Calculated properties

When C2 on the (111) surface of rhodium precovered with 3.0 CHC species per nm² (slab cell with a surface area of 1.01 nm²) is calculated with optB88-vdW//rev-vdW-DF2 (remark: the same calculation in rev-vdW-DF2 missed its lab check on clean surfaces), the formation energy (against CH4(g) and H2(g)) is 3.89 eV and the change in adsorption energy from the clean surface (positive if weaker) is 0.26 eV. We ran r2SCAN+rVV10 on the band of the C-C stretch of CH bonded to two C and Ru (mixed with the bend of CH bonded to two C and Ru; the 4th highest in wavenumber of 4 such; one mode per cell) at the reacting site after the step C5H5* → C5H4* + H* (earlier: Cp is adsorbed alone) on bare Ru(0001) (1.0 nm² cell) (remark: not checked against measurements; the product may have lower forms) and found that its infrared intensity (per cell, field normal to the surface) is 0.1 km/mol. When a w-Al$_{0.67}$Sc$_{0.33}$N(0001) capacitor (Mo(110) electrodes, shorted, V = 0) (8 cation planes thick, ordered alloy with zigzag chains of the rarer cation, bcc Mo strained to fit the film, abrupt single-domain model, with 1/3 N added for each outermost cation at its top interface, at the top electrode) is calculated with RPBE on r2SCAN+rVV10 geometries (remark: the same calculation in r2SCAN+rVV10 missed its lab check; an electrode reconstructed; includes any change in the interface's bonding), the change in the electron barrier on polarization switching (pointing away from the electrode minus toward it) is -0.38 eV. When silicon-doped cubic-phase SrTiO$_3$ (Pm-3m) (Si on 3.7% of Ti sites, 6.2×10²⁰ Si atoms per cm³) (periodic dopants in the neutral charge state, lattice vectors of the r2SCAN-relaxed undoped host, spin-orbit effects omitted) is calculated with LAK on r2SCAN geometries (remark: not checked against measurements), the dopant scattering potential for electrons (rms matrix element times cell volume, between states 0.54 Å⁻¹ apart and 0.04 eV from the band edge) is 28 eV Å³. We ran r2SCAN+rVV10 on a top Zr atom (originally bonded to 6 F) carrying 4 tfac (the surface has 4 F fewer; tfac = trifluoroacetylacetonate) on (100) surface of β-ZrF$_4$ (1.54 nm² slab cell) (remark: a state may be metastable; crowded by its periodic images) and found that its Bader charge of the Zr atom is 2.81 e, its total Bader charge of the ligands is -2.50 e, its outward displacement of the Zr atom is 1.64 Å, its length of the Zr atom's shortest bond to the surface is 2.08 Å and its number of the Zr atom's remaining bonds to the surface is 2. We ran r2SCAN meta-GGA on an O atom (bonded to 3 In and 1 Zn; 3.94 Å from the defect) at interstitial H (charge +1; as a hydroxyl; nearest metals Zn at 2.3 Å, Zn at 2.5 Å, Zn at 2.5 Å, Zn at 2.5 Å and In at 2.6 Å) in a-InZnO (In:Zn = 1:3) (remark: such values missed their lab check; a learned potential made the glass) and found that its quadrupole coupling C_Q of ¹⁷O is -2.14 MHz and its field-gradient asymmetry η is 0.37. We ran HSE06 on r2SCAN geometries on a Zn atom (bonded to 4 O; 3.98 Å from the defect) at an O vacancy holding one H (charge -1; as H on metal; the missing O was bonded to 3 Zn; nearest metals Zn at 1.7 Å, Zn at 1.7 Å, Zn at 2.8 Å, Zn at 3.1 Å and In at 3.1 Å) in amorphous In-Zn oxide (In:Zn = 1:2) (remark: such values missed their lab check; a learned potential made the glass; it may ionize in a larger cell; metals trap two of the electrons, and in HSE06 such forms are almost never as stable as charge +1; includes a lasting rearrangement of the glass) and found that its quadrupole coupling C_Q of ⁶⁷Zn is 17.4 MHz. When the NH$_3$-assisted Si(NHSiH$_3$)F$_2$-NHSiH$_3$ + H2O reaction (aqueous Si–N cleavage, silicon nitride cluster model) (3 additional explicit water molecules, 1 M etchant, associative mechanism) is calculated with B3LYP-D4/C-PCM (remark: this method missed its lab check; ωB97M-V's Si-N barriers are far below those from measured etch rates), the Gibbs energy rise at 25 °C (between the two points that set ωB97M-V's barrier) is 43.5 kJ/mol.